Within DFT-PBE, the (10-10) surface of RbC8 (P6/mmm) (17.2 Å film) is found to have a density of states within about 0.2 eV of the Fermi level of 0.368 states/eV per atom. ordered Sn0.5Ge0.5O2(110) surface (I41md, tetragonal) (t_film = 9.4 Å) was studied in PBE+D3, where its calculated band gap equals 1.37 eV. As substituting for S in a sheet of ZrS2 (under +1% of biaxial strain in its plane, 12.5% As) was studied in hybrid DFT (HSE06) (remark: doubtful), where its work function equals 6.57 eV. CrGeTe2(001) surface (Pnnm, orthorhombic) (t_film = 8.2 Å) was studied in DFT-PBE, where its calculated band gap equals 0.00 eV. Within MACE-MPA-0 (machine-learned potential), RuCoIr2Si8 (Cmmm) (remark: doubtful: the cell and its end members may not have kept one structure) is found to have an energy of mixing from RuCo3Si8 and RuIr3Si8 in the Cmmm structure of 10.09 meV/atom. Within PET-MAD-S 1.6 (machine-learned potential), CuAu-ordered Al0.5In0.5As is found to have an elastic Debye temperature of 288.6 K. A (100)-cut slab of ThCu2Ge2 (roughly 8 angstroms thick, using the ordered phase's crystallographic axes, outermost copper atoms replaced by nickel) was studied in DFT-PBEsol, where its mean distance to the nearest neighbour equals 2.479 Å, its height between the outermost atoms equals 6.687 Å and its distance from a replaced site to the nearest atom of the rest of the film equals 2.324 Å. Within DFT-PBEsol, the (010) surface of In4GaP4As (Cm) (4.1 Å film) is found to have an electron affinity of 3.72 eV. CsRbTiF6(11-20) surface (P3m1, trigonal) (t_film = 12.1 Å) was studied in hybrid DFT (HSE06), where its ionization energy equals 9.40 eV. A neutral vacant oxygen site (4-fold site) in ordered In0.5Al1.5O3 (R3, rhombohedral) (supercell size: 40 atoms) was studied in HSE06@PBE, where its calculated widest gap near the Fermi level equals 3.779 eV and its calculated gap between filled and empty levels equals 3.779 eV. Within DFT-PBE, a neutral vacant zinc site (site 1 of 3) in ordered Cd0.25Zn0.75O (P3m1, trigonal) (32-atom supercell, referenced to the pure elements) is found to have a formation energy of 5.49 eV. Within DFT-PBEsol, antimony incorporated on the molybdenum sublattice in TaMoS2Te2 (P-6m2, hexagonal) (substituted fraction x = 1/4) (remark: doubtful) is found to have a density of states within about 0.4 eV of the Fermi level of 0.571 states/eV per atom.